According to GGA-PBEsol, the surface step with line direction [1$\bar{1}$0] on the (110) plane of cubic NiAl [Pm$\bar{3}$m] (single-height step on vicinal (5 5 $\bar{1}$) with 14.3 Å wide terraces, no reconstruction, PBEsol lowest-energy edge at midpoint chemical potentials, minimum coordination number 7 at Al, 0.5 extra Al atoms per repeat unit with respect to the bulk and terraces, average for Al sites with coordination number 10 within 2.98 Å) has an outward displacement from the bulk site (normal to the vicinal surface) of 0.09 Å and a mean change in its bond lengths from the bulk of 1.0 %.

According to GGA-PBEsol, the surface step with line direction [$\bar{1}$11] on the (211) plane of cubic Mo [Im$\bar{3}$m] (mean for Mo atoms coordinated by 12 atoms within 3.25 Å, non-reconstructed (734) vicinal with single-height steps separating terraces of width 15.5 Å) has an outward displacement from the bulk site (normal to the vicinal surface) of 0.04 Å, a mean change in its bond lengths from the bulk of -0.8 % and a centre of its occupied d states (relative to the Fermi level) of -2.58 eV.

According to GGA-PBEsol, the type-B ledge (close-packed, with a triangular microfacet as its riser) on the (111)-oriented surface of CoSi$_{2}$ (CaF2 structure, single-trilayer step on unreconstructed (331) vicinal, complete Si/Co/Si terraces of width 7.6 Å, next-to-lowest-energy PBEsol edge termination at the center of the chemical potential window, 4-coordinate Si as its least coordinated site, 1 additional Si per edge repeat compared with bulk plus terraces, evaluated at the 4-coordinate Si (bonds counted up to 2.76 Å)) has an outward displacement from the bulk site (normal to the vicinal surface) of 0.03 Å and a mean change in its bond lengths from the bulk of -2.3 %.

According to GGA-PBEsol, the step along [010] on the Al-ended (100) surface of RuAl [Pm-3m] (unreconstructed, one layer high, from the vicinal (501) surface with terraces 14.9 Å wide, lowest-energy edge termination in PBEsol at midway chemical potentials, whose least coordinated atom is Al with 6 neighbours, with 0.5 more Al atoms per period than the crystal and its terraces would have, for the Al atom with 6 neighbours within 3.09 Å) has an outward displacement from the bulk site (normal to the vicinal surface) of -0.17 Å and a mean change in its bond lengths from the bulk of -1.9 %.

According to GGA-PBEsol, the [$\bar{1}$2$\bar{1}$0]-oriented step edge, as found on vicinal surfaces inclined toward (0001), on the (10$\bar{1}$1) face of hexagonal Ru [P6$_{3}$/mmc] (one-layer step derived from non-reconstructed vicinal (20$\bar{2}$3), 10.8 Å terraces capped by a narrowly spaced plane pair, second most energetically favorable edge termination at the PBEsol level, its lowest-coordination site being Ru with 7 nearest neighbors, results for the Ru atom having 11 neighbors inside a 3.15 Å radius) has an outward displacement from the bulk site (normal to the vicinal surface) of 0.04 Å, a mean change in its bond lengths from the bulk of -0.6 % and a centre of its occupied d states (relative to the Fermi level) of -3.13 eV.

According to GGA-PBEsol, the open step along [11-2] on the (111) surface of Cu [Fm-3m] (unreconstructed, one layer high, from the vicinal (465) surface with terraces 12.6 Å wide, for the Cu atom with 8 neighbours within 3.03 Å) has an outward displacement from the bulk site (normal to the vicinal surface) of -0.09 Å, a mean change in its bond lengths from the bulk of -1.2 % and a centre of its occupied d states (relative to the Fermi level) of -2.51 eV.